DFT results

HSE06+D3(BJ) gives rhombohedral LaAlO3 a calculated lowest direct band-gap energy E_dir of 5.586 eV. As measured, it has a band gap of 5.6 eV (perovskite). PBEsol gives monoclinic ordered Ga0.5Al0.5N [Cm] a min. N–1NN distance of 1.886 Å and a maximum first-shell bond length around nitrogen of 1.961 Å. r2SCAN predicts that CoTiF6 [Fm-3m] (-1.5% biaxial strain in the (001) plane) (remark: not the ground state; doubtful: the cells may be in different spin or electronic states, so their differences needn't come from the stated change) has an ε⊥ (normal to the (001) plane) of 1.523 %. PBE predicts that cubic Hg2AuBi [F-43m] has an average volume per atom of 24.6 Å³ per atom. PBEsol predicts that orthorhombic RuNbO4 [Cmmm] (constrained to the VNbO4 lattice) has a mean nearest-neighbour (NN) spacing of 1.977 Å and a ⟨dNN⟩ (Ru site, 6-fold coordination) of 1.984 Å. LDA predicts that Ge2Ga2Te5 [P-3m1] (remark: doubtful: it includes the strain energy of another functional's geometry) has a ΔHf of -0.12 eV per atom. r2SCAN predicts that hcp Rh [P63/mmc] (at 1.5 GPa) (remark: without LO-TO splitting) has an ω_max(Γ) of 249 cm^-1. PBE predicts that magnesite (MgCO3) (+2.4% [11-20] uniaxial strain) has a mean transverse normal strain of -0.607 %. RPBE gives rhombohedral Cu2BiCl [R3m] a density of states within about 0.2 eV of the Fermi energy of 0.234 states/eV per atom. PBE+D3(BJ) gives rhombohedral PtNiTe2 [R3m] an average volume per atom of 20.6 Å³ per atom. mBJ predicts that monoclinic K5SnAs3 [P2_1/c] ((001)-plane biaxial strain: +0.5%) (remark: doubtful) has a hole effective mass (harmonic mean over directions) of 1.167 m0. PW91 predicts that monoclinic HfSnS4 [Pc] (remark: doubtful: it includes the strain energy of another functional's geometry) has a ΔHf of -0.83 eV per atom. r2SCAN predicts that HfTiO2 [R-3m] has a calculated Eg of 0.00 eV. SCAN predicts that InBSb2 [R3m] has a calculated Eg of 0.00 eV. PBEsol predicts that cubic RuRhNiAl [F-43m] has an average volume per atom of 12.6 Å³ per atom. PW91 predicts that tetragonal HfSnGe2O8 [I-4] has a calculated lowest direct band-gap energy E_dir of 2.498 eV.